DFT results

LaY2ScIn4 (R-3m), neutral In-on-Y antisite defect, 32-atom supercell, referenced to the pure elements
functional: HSE
remark: doubtful: it includes the strain energy of another functional's geometry
energy of formation: 0.46 eV

magnesium orthogermanate (Mg2GeO4) (Pbam)
functional: GGA-PBEsol
remark: doubtful: this method may have relaxed the cell to another structure than the given one
direction-averaged hole mass mh (harmonic mean): 3.439 m_0

Ca2TeCl2 (P-3m1), substitutional Sb on the Te site, substituted fraction x = 1/6
functional: DFT-LDA
remark: doubtful: it includes the strain energy of another functional's geometry
substitution energy E_sub: 2.91 eV

MoPd9Ag2 (P4/mmm), substitutional Cd on the Ag site, substituted fraction x = 1/4
functional: OFR2
DOS within ~0.4 eV of EF: 0.949 states/eV per atom

RbKNaSb (P-3m1), (10-10) surface plane, 14.6-Å-thick slab
functional: GGA-PBEsol
electron affinity (EA): 1.61 eV

Sc2NiIn2Sn4 (Cmmm), (100) surface plane, 6.3-Å-thick slab
functional: DFT-LDA
DOS within ~0.2 eV of EF: 0.714 states/eV per atom

Os3Pd4 (C2/m)
functional: BEEF-vdW
mean atomic volume: 15.0 Å³ per atom

AgIn5 (Cmmm), (010) surface, 19.6 Å film
functional: MACE-MPA-0 (machine-learned potential)
surface energy: 0.32 J/m2

Ti7Ni6 (R-3m)
functional: HISS
computed band gap Eg: 0.00 eV

RbBr4 (P1), substitutional Na on the Rb site (9-fold site), substituted fraction x = 1/6
functional: r²SCAN
substitution energy E_sub: 0.90 eV

Pt2Pd6AsP (Cm)
functional: GGA-PBEsol
mean atomic volume: 15.2 Å³ per atom

Ag2HgGeS3Se (Cm)
functional: GGA-PBEsol
B0: 58 GPa